* trigonal S5 Se1 Sn2 Zr1 (P3m1): PBE+D3(BJ) ΔE_f -0.89 eV atom⁻¹